| formula | system | theory | remark | result |
|---|---|---|---|---|
| the reaction CH2CCH2* → CH2C* + CH2* on Ni-terminated δ-Ni2Si(100) (axes b < a < c) | - | r²SCAN+rVV10//rev-vdW-DF2 | the same calculation in rev-vdW-DF2 missed its lab check | activation energy from the adsorbed reactant 0.97 eV; apparent activation energy relative to the gas-phase reactant -1.00 eV |
| α-cristobalite SiO2(101) with 4.9 Si-H per nm² | etch step (*O)3SiH + H2O(g) → (*O)3Si(OH) + H2(g) (H2O replacing H), 1.63 nm² supercell | transition-state theory on HSE06-D3(BJ)//r²SCAN+rVV10 with a CCSD(T) cluster correction | r2SCAN+rVV10 missed its lab check on barriers | base-10 logarithm of the reaction rate in s⁻¹ per unoccupied site, starting from the gaseous reactant at 1 Torr and 25 °C -24.6; base-10 logarithm of the reaction rate in s⁻¹ per unoccupied site, starting from the gaseous reactant at 1 Torr and 250 °C -13.2; base-10 logarithm of the reaction rate in s⁻¹ per unoccupied site, starting from the gaseous reactant at 1 Torr and 600 °C -6.9; log₁₀ of the surface reaction rate constant k (s⁻¹) from the adsorbed state at 25 °C -17.6 |